Crystal; Symmetry; System; Theory; Remark; Result
MoSi7C8; I-4m2; B substituting for Si (site 1 of 2), 1 in 14; LDA; doubtful: it includes the strain energy of another functional's geometry; substitution energy E_sub 0.7 eV
(001)-oriented InPtSr surface; No. 198; 7.0 Å slab; r2SCAN; -; specific surface energy 0.8 J/m^2
Ti5P3; No. 193; neutral titanium vacancy defect (5-fold site), 32-atom cell, P-rich growth conditions; PET-OMat-S (machine-learned potential); -; formation energy E_f 0.5 eV
(100)-oriented PdRb2P2 surface; No. 63; 13.0 Å slab; vdW-DF-C09; doubtful: it includes the strain energy of another functional's geometry; specific surface energy 0.5 J/m^2
(100)-oriented NiMoSi surface; No. 62; 11.9 Å slab; HSE06; -; N(E) within ~0.2 eV of E_F 0.408 states/eV per atom
Sc3TiNi3Pd; C2/c; -; PBEsol; -; "average distance from Pd to its 14 nearest neighbors 2.896 Å; average distance from Ni to its 14 nearest neighbors 2.892 Å"
(010)-oriented NiMoB2 surface; No. 11; 4.5 Å slab; r²SCAN+rVV10; -; N(E) within ~0.2 eV of E_F 0.640 states/eV per atom
BiCs2F6; No. 225; -; PBEsol; -; lowest optical phonon frequency at Γ (imaginary shown as negative) -27.81 cm-1
TiTl3OF5; No. 1; titanium-site antimony, 1 of 4 replaced; SOGGA; doubtful: it includes the strain energy of another functional's geometry; substitution energy E_sub 6.3 eV
MnGeCl4; No. 12; neutral chlorine-on-germanium antisite, pure-element reservoirs, 36-atom supercell; SevenNet-0 (machine-learned potential); doubtful: it includes the strain energy of another functional's geometry; formation energy E_f 2.0 eV
TaCaAs2; No. 166; calcium-site barium, 1 of 7 replaced; HSE06; -; substitution energy E_sub 0.6 eV
CuNi2Te2S4; No. 8; -; rVV10; -; N(E) within ~0.4 eV of E_F 0.602 states/eV per atom
Rb2ZrCl2I4; C2/m; (001) surface, 12.8 Å film; sX-LDA; -; calculated band gap 2.6 eV
X1-Lu2SiO5; -; silicon-site lithium, 1 of 4 replaced; r²SCAN+rVV10; -; "net spin magnetisation per cell 3 Bohr magnetons; max. atomic spin moment m_s 0.715 Bohr magnetons"
(010)-oriented MoWLa2C3 surface; No. 8; 5.1 Å slab; PET-OMAD-S (machine-learned potential); -; specific surface energy 1.7 J/m^2
Mg3Cd3S5Se; Pm; neutral Cd-on-Mg antisite (site 2 of 3), 24-atom cell; r²SCAN50; -; "calculated largest energy gap near the Fermi level 4.972 eV; calculated E_gap (HOMO-LUMO) 4.972 eV"